compound & space group & case & method & remark & atomic volume [Å³/atom] \\
\hline
Co$_{2}$Mn$_{0.75}$Zr$_{0.25}$Sn & No. 225 & disordered solid solution & DFT-r2SCAN & - & 13.7 \\
Mg$_{0.125}$Cu$_{0.875}$WO$_{4}$ & No. 13 & disordered solid solution & DFT-r2SCAN & The cell didn't keep the structure that is given, since it was strained by 7%, so its values are those of a distorted form & 11.1 \\
PaNBr & No. 166 & - & r2SCAN+rVV10 & - & 21.9 \\
B$_{0.923}$Ga$_{0.077}$P & No. 216 & disordered solid solution & DFT-r2SCAN & - & 12.2 \\
RhSn$_{4}$ & No. 152 & - & DFT-r2SCAN & - & 23.3 \\
ScTi2N3 & Immm & - & DFT-r2SCAN & - & 10.0 \\
CaFe3Ti4O12 & Im-3 & - & r2SCAN+U & - & 10.5 \\
Cu0.492Au0.508 & Fm-3m & random alloy & DFT-r2SCAN & - & 14.8 \\